{"compound": "DyCa₂S₃", "space_group": "P3̄m1", "method": "PET-OMat-S (machine-learned potential)", "bulk modulus [GPa]": 68}
{"compound": "TaTiCN", "space_group": "P31m", "method": "PET-OMat-S (machine-learned potential)", "bulk modulus [GPa]": 226}
{"compound": "Ru8Ga", "space_group": "I4/mmm", "method": "PBEsol", "bulk modulus [GPa]": 297}
{"compound": "AuCuV₆", "space_group": "Pm3̄", "method": "MACE-MPA-0 (machine-learned potential)", "bulk modulus [GPa]": 133}
{"compound": "LaAgF₄", "space_group": "P4/mmm", "method": "PET-OMAD-S (machine-learned potential)", "bulk modulus [GPa]": 166}
{"compound": "MgLiTeI", "space_group": "P3m1", "method": "PBEsol", "bulk modulus [GPa]": 25}
{"compound": "Pb₂HgZnO₆", "space_group": "R3", "method": "LDA", "bulk modulus [GPa]": 144}
{"compound": "SnSi6C", "space_group": "P3m1", "method": "r2SCAN", "bulk modulus [GPa]": 92}
{"compound": "In4PNSb2", "space_group": "Amm2", "method": "HSE06", "bulk modulus [GPa]": 59}
{"compound": "Co3NiGa4Ge4", "space_group": "I-42m", "method": "PBEsol", "remark": "not the ground state", "bulk modulus [GPa]": 132}
{"compound": "OsFrF₆", "space_group": "R3̄m", "method": "PBEsol", "bulk modulus [GPa]": 12}
{"compound": "Ir₂MoTi₃", "space_group": "Cmmm", "method": "MACE-MPA-0 (machine-learned potential)", "bulk modulus [GPa]": 198}
{"compound": "Cu₃AgNi", "space_group": "R3m", "method": "MACE-MPA-0 (machine-learned potential)", "bulk modulus [GPa]": 127}
{"compound": "SnHgAu₂SSe₃", "space_group": "Cm", "method": "PET-OMAD-S (machine-learned potential)", "bulk modulus [GPa]": 34}
{"compound": "Ti3Mo3Al2", "space_group": "Pmm2", "method": "MACE-MPA-0 (machine-learned potential)", "bulk modulus [GPa]": 175}
{"compound": "PdCuPO", "space_group": "P4/nmm", "method": "HSE06", "bulk modulus [GPa]": 46}